Task: estimate the DFT-PBEsol result for hexagonal Zr2Co3Al intermetallic (P6_3/mmc).
Answer: volume 14 Å³ per atom

Q: What does PET-OMat-S (machine-learned potential) give for orthorhombic CaAg2GeS4 (I222)?
A: The volume is 23 Å³ per atom.

Task: estimate the PET-OMat-S (machine-learned potential) result for Sc6Zr2Ag (P-62m).
Answer: volume 23 Å³ per atom

Q: What does DFT-PBEsol give for rhombohedral RbInSbH (R3m)?
A: The volume is 29 Å³ per atom.

Q: What does DFT-r2SCAN give for orthorhombic ordered Cd0.5Zn0.5O (Pna2_1)?
A: The volume is 14 Å³ per atom.

Task: estimate the DFT-r2SCAN result for RuPt8 (I4/mmm) (remark: doubtful: the cells may be in different spin or electronic states, so their differences needn't come from the stated change).
Answer: volume 15 Å³ per atom

Task: estimate the MACE-MPA-0 (machine-learned potential) result for monoclinic Ti3NbAl8 intermetallic (Cm).
Answer: volume 16 Å³ per atom

Task: estimate the EAM (force field) result for TaAlCo4 (F-43m).
Answer: volume 13 Å³ per atom

Task: estimate the PET-MAD-S 1.6 (machine-learned potential) result for monoclinic scandium silver fluoride (ScAgF4) (P2_1/c).
Answer: volume 14 Å³ per atom

Task: estimate the DFT-PBEsol result for monoclinic calcium bismuth oxide (CaBiO3) (P2_1/c).
Answer: volume 14 Å³ per atom

Q: What does DFT-PBEsol give for Fe4Co2SnSi (P-4m2)?
A: The volume is 12 Å³ per atom.

Q: What does DFT-PBEsol give for monoclinic La2AgAs2O (C2/m)?
A: The volume is 22 Å³ per atom.